[r²SCAN+rVV10] Mg2WRh3 (P4/mmm, No. 123), neutral Mg vacancy defect, simulation box of 24 atoms: density of states within about 0.4 eV of the Fermi energy = 0.677 states/eV per atom
[DFT-LDA] ZrPdAg (P4/nmm, No. 129), W on the Zr site, 1 out of 8: density of states within about 0.4 eV of the Fermi energy = 0.510 states/eV per atom
[r²SCAN+rVV10] GaBiSe2Te (P3m1): density of states within about 0.4 eV of the Fermi energy = 0.083 states/eV per atom
[HSE06 hybrid DFT] dititanium carbide (Ti2C) (I41/amd, No. 141), Pb on the Ti site, 1 out of 16: density of states within about 0.4 eV of the Fermi energy = 0.340 states/eV per atom
[r2SCAN meta-GGA] Ti2MoBi (P4/mmm, No. 123): density of states within about 0.4 eV of the Fermi energy = 0.676 states/eV per atom
[r2SCAN meta-GGA] ordered Zr0.5Ti0.5Zn2 (F-43m, No. 216), neutral Zn vacancy defect, simulation box of 24 atoms: density of states within about 0.4 eV of the Fermi energy = 0.461 states/eV per atom, degree of spin polarisation around E_F = 5.67 %, max. atomic spin moment m_s = 1.493 μB
[GGA-PBEsol] Ca2IrAgC (P4/mmm, No. 123), neutral Ir vacancy defect, simulation box of 30 atoms: density of states within about 0.4 eV of the Fermi energy = 0.394 states/eV per atom
[TASK] ZrTi3C3N (R3m, No. 160), neutral C vacancy defect (site 1 of 3), simulation box of 32 atoms: density of states within about 0.4 eV of the Fermi energy = 0.226 states/eV per atom
[r²SCAN+rVV10] SnGeIn4Te8 (P2/m): density of states within about 0.4 eV of the Fermi energy = 0.252 states/eV per atom, E_mix (ref. GeIn2Te4 and SnIn2Te4, both R-3m) = 0.582 meV per atom
[HSE06 hybrid DFT] LaRh2NiB (P2/m, No. 10): density of states within about 0.4 eV of the Fermi energy = 0.147 states/eV per atom
[GGA-PBEsol] Co5Pd3 (I4/mmm): density of states within about 0.4 eV of the Fermi energy = 1.117 states/eV per atom, degree of spin polarisation around E_F = -70.42 %, max. atomic spin moment m_s = 1.850 μB
[DFT-LDA] ZrMoSi (Pnma, No. 62): density of states within about 0.4 eV of the Fermi energy = 0.489 states/eV per atom
[MS0] NaLiTiCrSe4 (P2/m, No. 10): density of states within about 0.4 eV of the Fermi energy = 0.288 states/eV per atom, degree of spin polarisation around E_F = 99.76 %, max. atomic spin moment m_s = 3.069 μB
[HSE06 hybrid DFT] Y2TiPd9 (P4/mmm, No. 123), neutral Pd vacancy defect (site 4 of 4), simulation box of 24 atoms: density of states within about 0.4 eV of the Fermi energy = 0.236 states/eV per atom
[DFT-LDA] NbW2MoS8 (Pmm2, No. 25), neutral S-on-W antisite defect (site 1 of 2), simulation box of 24 atoms: density of states within about 0.4 eV of the Fermi energy = 0.404 states/eV per atom
[r2SCAN meta-GGA] LaIr2SnGe (P4/nmm, No. 129), In on the Ge site, 1 out of 8: density of states within about 0.4 eV of the Fermi energy = 0.545 states/eV per atom
[HSE06 hybrid DFT] Ba7Bi3O2 (I4/mmm, No. 139), neutral N interstitial defect, simulation box of 24 atoms: density of states within about 0.4 eV of the Fermi energy = 0.274 states/eV per atom
[optB88-vdW] SrPb3 (Pm-3m, No. 221): density of states within about 0.4 eV of the Fermi energy = 0.463 states/eV per atom
[GGA-PBEsol] Rh2PtCuAl8 (C222, No. 21), neutral Cu-on-Pt antisite defect, simulation box of 48 atoms: density of states within about 0.4 eV of the Fermi energy = 0.421 states/eV per atom
[GGA-PBEsol] YAuSi (P63/mmc, No. 194): density of states within about 0.4 eV of the Fermi energy = 0.453 states/eV per atom
[SOGGA] hexagonal tantalum diboride, Ce on the Ta site, 12.5% Ce substitution: density of states within about 0.4 eV of the Fermi energy = 0.359 states/eV per atom
[SCAN+rVV10] CrB-type NbB (Cmcm): density of states within about 0.4 eV of the Fermi energy = 0.230 states/eV per atom
[optPBE-vdW] CaLa3Se4 (Cmmm, No. 65): density of states within about 0.4 eV of the Fermi energy = 0.578 states/eV per atom
[vdW-DF-C09] Pt8In (I4/mmm, No. 139): density of states within about 0.4 eV of the Fermi energy = 0.996 states/eV per atom